Simulation summary

[rev-vdW-DF2] cyclo[CH₂CH₂CHCHCH](ads) on Mo(321): shortest bond from adsorbate C to surface Mo = 2.21 Å, longest C-C bond length within the adsorbate = 1.56 Å